r2SCAN molecular dynamics predicts that the recoil ejection of N from the surface of initially adsorbate-free TiN(100) slab with O added at an areal density of 8.4 nm⁻² (N sitting 2.26 Å below the top atom, 3-fold coordinated to substrate Ti, kicked straight out along the normal, lateral cell area 0.71 nm², 0 K) (remark: not checked against measurements; from the kinematics of one elastic head-on hit from behind, so not a sputtering threshold) has a lowest helium ion kinetic energy that can impart the threshold recoil of 14.3 eV, a lowest neon ion kinetic energy that can impart the threshold recoil of 10.2 eV, a lowest argon ion kinetic energy that can impart the threshold recoil of 12.8 eV, a lowest krypton ion kinetic energy that can impart the threshold recoil of 20.1 eV, a lowest xenon ion kinetic energy that can impart the threshold recoil of 28.3 eV and a threshold electron energy for knock-on ejection of 59.5 keV. DD-PBE0 on HSE06 geometries predicts that Ca substituting for Al neighboring H in an interstitial position in wurtzite AlN (charge +1, spin 1/2, about C1 symmetry, nucleus: N with 4 Al at 1.85 to 1.90 Å, 2.82 Å from the atom with the most spin) has an isotropic hyperfine parameter A_iso of ¹⁴N of 3.15 MHz, a ¹⁴N anisotropic hyperfine constant b (A∥ = a + 2b) of 3.24 MHz, an e²Qq/h (¹⁴N) of 0.15 MHz and a Voronoi atomic spin population ρ of 0.056 electrons. r2SCAN on r2SCAN+rVV10 geometries predicts that an unsupported 6-cation-layer ZrO2 (001) slab cleaved from the antipolar Pbca phase (Miller indices referred to the 10.1 × 5.3 × 5.1 Å cell, unpassivated, 1 Si_Zr per 53 Å² surface cell, dopants in the outermost cation layer) (remark: not checked against measurements) has a Si dopant formation energy with α-cristobalite as the source and m-ZrO2 as the sink of -0.205 eV per Si and a vacuum-level step change ΔΔE_vac (doped minus undoped, dopant side minus opposite side) of 0.29 eV. r2SCAN+rVV10 predicts that the removal of one surface atom as SiCl4(g) on 11.2 Cl/nm² adsorbed on the initially bare 4H-SiC (11-20) surface (simulation cell with a 1.07 nm² cross-section parallel to the surface) (remark: not checked against measurements; a rebuilt layer, which a real surface needn't reach; an upper bound) has a removal energy of the most easily removed site found, with surface species providing any ligands of 1.87 eV. HSE06 predicts that Ge substituting for Si neighboring Li in an interstitial position in α-quartz SiO2 [P3221, No. 154] (most stable geometry for each charge state) (remark: not checked against measurements) has a thermodynamic transition level ε(+1/-1) relative to the valence band maximum at a hydrostatic volumetric strain of -1.5% of 5.287 eV, a thermodynamic transition level ε(+1/-1) relative to the valence band maximum at a hydrostatic volumetric strain of +1.5% of 5.195 eV, an ε(+1/-1) − E_VBM at -2% biaxial (001) strain of 5.379 eV, an ε(+1/-1) − E_VBM at +2% biaxial (001) strain of 5.112 eV, a defect level E(+1/-1) − Ev in the most stable orientation, uniaxially stressed along [100] to -1% strain of 5.253 eV and a defect level E(+1/-1) − Ev in the most stable orientation, uniaxially stressed along [100] to +1% strain of 5.185 eV. r2SCAN + one-dimensional multiphonon theory with HSE06 coupling predicts that Ir substituting for Ga in zinc blende GaAs (total spin moment of 2 μB in the 0 charge state and 3 μB in the -1 charge state) (remark: the spin is unsure; the carrier changes its orbital on the way; from an extrapolated curve; other routes probably dominate; such values missed their lab check badly, and real capture can be far faster) has a direct nonradiative multiphonon hole capture cross section at room temperature, initial charge state -1 of 6e-23 cm². r2SCAN ΔSCF predicts that a Ta atom (bonded to 6 N at 1.85 to 2.66 Å; bonded to the added N; 0.3 Å outside the electrode's outer plane) at N on O's site (2.1 Å into the amorphous HfO2 from the electrode's outer plane) in a stack of amorphous HfO2 between TaN(001) electrodes with 4.8 more O per nm² (remark: atoms' shifts narrowly missed their lab check; one small model of the interface; the stack has a lower, rebuilt form; includes a wider rearrangement of the stack) has a Ta 4f core-level shift relative to the same atom in the defect-free structure of 0.25 eV. r2SCAN ΔSCF predicts that Sc substituting for Ti in antiferrodistortive SrTiO3 (charge -1, atom: O with 1 Ti at 1.88 Å, 1 Sc at 2.04 Å and 4 Sr at 2.66 to 2.88 Å, 2.0 Å from the defect) (remark: such values missed their lab check) has an O 1s binding energy shift with respect to the corresponding site in the pristine bulk of -0.09 eV, an O 1s core-level binding energy shift relative to the average over O sites in the perfect crystal of -0.08 eV, an O 1s BE shift due to initial-state effects, relative to the same lattice site in the pristine bulk of -0.22 eV and a final-state term of the O 1s CLS (referenced to the equivalent site in the defect-free bulk) of 0.13 eV. rev-vdW-DF2//r2SCAN+rVV10 predicts that the reaction Sn* + TaF5(g) → [1 Ta in Sn's place, with 1 F adsorbed]* + SnF4(g) at a top Sn atom (originally bonded to 5 O) on (110) face of rutile SnO2 without adsorbates (simulation cell with a 1.29 nm² cross-section parallel to the surface) (remark: not checked against measurements; sensitive to the slab's thickness) has an energy of reaction for the conversion of 1.00 eV. PBEsol predicts that diffusion of the interstitial C along the (103)[010] symmetric tilt grain boundary in C11b WSi2 (remark: not checked against measurements) has a defect segregation energy, E_seg, from the WSi2 bulk to the boundary (negative for attraction) of -2.63 eV. LAK on r2SCAN geometries gives an O atom (bonded to 3 In; 3.66 Å from the defect) at an O vacancy holding one H (charge +1; as H on metal; the missing O was bonded to 3 In and 1 Zn; nearest metals In at 2.1 Å, In at 2.2 Å, Zn at 2.2 Å, In at 2.4 Å and Ga at 2.9 Å) in amorphous phase of In-Ga-Zn-O with 3:1:1 cation stoichiometry (remark: such values missed their lab check; a learned potential made the glass) a C_Q(¹⁷O) of 3.23 MHz. rev-vdW-DF2 gives the elementary step *PF → *F + *P on the Al-terminated (10-11) surface of Ni2Al3 (remark: not checked against measurements) a ΔrE for separately adsorbed species of -2.32 eV. r2SCAN on HSE06 geometries predicts that B substituting for Si neighboring C substituting for N in sinoite (Si2N2O) (charge -1, spin 1/2, about C1 symmetry, nucleus: Si with 1 O at 1.64 Å, 2 N at 1.73 to 1.74 Å and 1 C at 1.81 Å, 1.81 Å from the atom with the most spin) has a Voronoi atomic spin population ρ of 0.021 electrons. LC-ωPBE-D3(BJ)/SMD//B3LYP-D4 predicts that the aqueous cleavage of the Si-Ge bond of Si(GeH3)2(OH)-GeH3 (a cluster model of SiGe) by OH⁻ with N(CH3)4⁺ (3 further explicit waters, etchant at 1 mol/L, its parts already together, associative path) (remark: this method missed its lab check; in ωB97M-V/SMD it lies below a neighboring minimum, so is no barrier from that side; the vibrations don't confirm a saddle) has a ΔG‡(TS2) with respect to the separated reactants for Si–Ge bond scission at 25 °C of 12.3 kJ/mol. RPBE-D3//r2SCAN+rVV10 gives Zr(NMe2)4 adsorbed on aminated monoclinic HfO2(001), with 3.8 bridging NH2 and 3.8 bridging OH per nm² (adsorbed as the whole molecule, 0.95 per square nanometre) (remark: not checked against measurements; partly dissociated, with a bond stretched by over 18%; the surface is metastable, as it has a lower form) an adsorption energy (negative if bound) of -1.19 eV. transition-state theory with Eckart tunneling on r2SCAN-D4//ωB97X-D3(BJ) predicts that In(CH3)3 + (CH3)3CNH2 → In((CH3)3CNH)(CH3)2 + CH4 (protonolysis, gas phase) (remark: the same calculation in ωB97M-V missed its lab check on rates) has a log10 k_HPL at 100 °C (k in cm³/molecule/s) of -21.7, a log10 k_HPL at 200 °C (k in cm³/molecule/s) of -20.6, a log10 k_HPL at 300 °C (k in cm³/molecule/s) of -19.7 and a log10 k_HPL at 400 °C (k in cm³/molecule/s) of -19.1. B3LYP-D4/C-PCM with no outer waters gives [WO2(C6H5O3)(OH)2]⁻ in aqueous solution (distorted octahedral, singlet, ligand bound by 1 carbonyl O and 1 phenolic O; ligand, in any protonation state: maltolate) an internuclear distance between the most positively charged H and the O bonded to it of 0.969 Å, a vibrational zero-point energy of 352.5 kJ/mol and a coordination number of tungsten of 6. RPBE-D3//r2SCAN+rVV10 gives SiH2(NEt2)2 adsorbed on bare β-Ga2O3(010) (adsorbed as the whole molecule, 0.49 per square nanometre) (remark: not checked against measurements; partly dissociated, with a bond stretched by over 18%; the surface is metastable, as it has a lower form; at best metastable, as a reacted form is lower in r2SCAN+rVV10) an adsorption energy (negative if bound) of -2.38 eV. r2SCAN+rVV10 gives the polar Pca2₁ phase of ZrO2 with 9.38 cat.% Ga and 9.38 cat.% V (σ = 0, single SQS configuration, Zr26Ga3V3O64) (remark: the polar phase is strongly distorted) a ρ of 5.813 g cm⁻³ and an ω_eff of the polar phonons of 252 1/cm. rev-vdW-DF2 predicts that an ordered monolayer of the phosphonic acid C7H9O3P (R-PO(OH)2 → RPO3H* + ½ H2, R = benzyl) on bare W(110) (4.04 molecules per nm², 2 per cell) (remark: this kind of calculation missed its lab check; such tilts were far too large) has an avg. tail tilt vs. surface normal of 53 deg. HSE06 on r2SCAN geometries predicts that a Ga atom (bonded to 4 O; 2.73 Å from the defect) at an O vacancy holding one H (charge +1; as H on metal; the missing O was bonded to 1 In and 2 Ga; nearest metals Ga at 1.6 Å, In at 2.3 Å, Ga at 2.7 Å, Ga at 2.9 Å and Ga at 3.2 Å) in non-crystalline In-Ga oxide of metal composition In:Ga = 1:5 (remark: such values missed their lab check; a learned potential made the glass; includes a lasting rearrangement of the glass) has a gallium-71 quadrupolar coupling C_Q of 17.1 MHz. harmonic transition-state theory on optB88-vdW//rev-vdW-DF2 gives HCl(ad) → Cl(ad) + H(ad) on the Si-terminated Mo3Si(110) slab pre-dosed with 11.8 N per nm² (1.35 nm² of surface per periodic cell) (remark: the same calculation in rev-vdW-DF2 missed its lab check on clean surfaces' barriers; the layer has a lower arrangement that the search missed; the surface itself rearranges; counts from the reactant's rearranged layer; the top may be too high, as its layer is in a higher form than the reactant's; may include a further rebuilding of the surface; the barrier may be far too high, as the top wasn't joined to the reactant; any barrier to entering the layer is left out; no saddle, as the path falls straight to the products) a common logarithm of the reaction probability per surface collision from the gas phase at 300 °C, layer blocking not included of -3.5. r2SCAN ΔSCF on r2SCAN+rVV10 geometries gives an N atom (bonded to 2 C and Ta; one of 3 alike) of intact adsorbed Ta(NMe2)5 on distorted cubic TaN(100) without adsorbates (surface coverage 0.65 nm⁻²) (remark: its lab check passed, but had no case like this; the thin slab distorts; the surface is metastable, as it has a lower form; partly dissociated, with a bond stretched by over 18%; the slab is probably too thin, so it may be 0.4 eV off) an initial-state component of the N 1s binding energy shift with respect to the substrate line of -1.04 eV. rev-vdW-DF2//r2SCAN+rVV10 predicts that the removal of one surface atom as CH2(g) on diamond(100)-(2×1):H (one H on each dimer atom) with 4.0 HF/nm² adsorbed (simulation cell with a 1.01 nm² cross-section parallel to the surface) (remark: not checked against measurements; a rebuilt layer, which a real surface needn't reach; an upper bound) has a removal energy of the most easily removed site found, with surface species providing any ligands of 6.03 eV.